First-principles data

| compound | symmetry | system | method | remark | result |
|---|---|---|---|---|---|
| α-Al2O3 | R-3c | C on O's site next to Y on Al's site, charge +3, spin 1/2, about C1 symmetry, nucleus: O with 4 Al at 1.84 to 2.00 Å, 2.57 Å from the atom with the most spin | r2SCAN on HSE06 geometries | - | ¹⁷O quadrupole coupling constant 2.73 MHz; net unpaired spin inside the atomic Voronoi polyhedron 0.032 electrons |
| ordered Hf0.5Zr0.5O2 | Pc | Mn_Hf, polar orthorhombic phase, Hf and Zr in alternate (001) planes, charge 0, spin 3/2, about C1 symmetry, nucleus: O with 1 Mn at 1.92 Å, 1 Hf at 2.23 Å and 1 Zr at 2.24 Å, 1.92 Å from the atom with the most spin | r2SCAN on HSE06 geometries | - | ¹⁷O quadrupole coupling constant -4.96 MHz; net unpaired spin inside the atomic Voronoi polyhedron 0.034 electrons |
| monoclinic HfO2 | P21/c | Sc on Hf's site next to Sn on Hf's site, charge 0, spin 1/2, about C1 symmetry, nucleus: O with 3 Hf at 2.04 to 2.19 Å, 2.69 Å from the atom with the most spin | PBEsol on HSE06 geometries | the sign means little, as η is near 1 | ¹⁷O quadrupole coupling constant -1.40 MHz |
| monoclinic ZrO2 | - | Ta_Zr–H_i center, charge -1, spin 1/2, about C1 symmetry, nucleus: O with 3 Zr at 2.09 to 2.25 Å, 1 H at 2.17 Å and 1 Ta at 2.17 Å, 2.17 Å from the atom with the most spin | r2SCAN on HSE06 geometries | - | ¹⁷O quadrupole coupling constant -1.43 MHz; net unpaired spin inside the atomic Voronoi polyhedron 0.030 electrons |
| low quartz (SiO2) | - | Hf_Si–Cu_i center, charge 0, spin 1/2, about C1 symmetry, nucleus: O with 1 Si at 1.59 Å and 1 Hf at 1.98 Å, 2.64 Å from the atom with the most spin | r2SCAN on HSE06 geometries | this charge is never the stable one | ¹⁷O quadrupole coupling constant -2.56 MHz; net unpaired spin inside the atomic Voronoi polyhedron 0.101 electrons |
| beta-Ga2O3 | - | Bi_Ga, charge +1, spin 1/2, on the Ga site with 6 O at a mean 2.00 Å, about Cs symmetry, nucleus: O with 3 Ga at 1.89 to 2.13 Å and 1 Bi at 2.20 Å, 2.2 Å from the atom with the most spin | DD-PBE0 on HSE06 geometries | the sign means little, as η is near 1 | ¹⁷O quadrupole coupling constant -1.85 MHz |